Simulation summary

HSE06+D3(BJ) run on TaNbCSe₂ in P3m1 finished: compression modulus = 98 GPa
PET-OMAD-S (machine-learned potential) run on VPd₂Au in P4/mmm finished: compression modulus = 192 GPa
r2SCAN run on BaSrCuAs₂ in Cmc2₁ (remark: doubtful: it relaxed to a cell whose proportions differ from the given one's by over 8%) finished: compression modulus = 38 GPa
PBEsol run on Sr₂Ir₂ZnCd₃ in Pm finished: compression modulus = 57 GPa
PBEsol run on Ti4CoCuAl4 in Amm2 finished: compression modulus = 132 GPa
HSE06 run on Ti4IrAu in P4/mmm finished: compression modulus = 173 GPa
PET-MAD-S 1.6 (machine-learned potential) run on Ga3Al3P2Sb4 in P3m1 finished: compression modulus = 58 GPa
PBEsol run on MgTi₂Pt₃ in P4/mmm finished: compression modulus = 179 GPa
PET-MAD-S 1.6 (machine-learned potential) run on TaRu₅Si₄ in P4/mmm finished: compression modulus = 225 GPa
MACE-MPA-0 (machine-learned potential) run on IrCuAl₂ in Fm3̄m finished: compression modulus = 189 GPa
PBEsol run on RbNaLiP in R3m finished: compression modulus = 17 GPa
PBEsol run on YRe₂Ga₂C in P4/mmm finished: compression modulus = 192 GPa